First-principles data

## ordered ZnTe0.25Se0.75 in P-43m, no. 215, phosphorus at the tellurium position, 1 in 4
DFT-PBE results
substitution energy: 1.07 eV